Formula, Symmetry, Case, Method, Result
Ca₃MgIn₄, "P4/mmm, #123", -, r²SCAN, unit-cell parameter a 3.757 Å; lattice parameter c 15.18 Å; calculated density 4.678 g/cc; average distance from each atom to its closest neighbor 3.223 Å; shortest nearest-neighbor distance 3.097 Å
CdAlSbS, R3m, "(11-20) surface, 8.5 Å film", GGA-PBEsol, ionisation energy 5.30 eV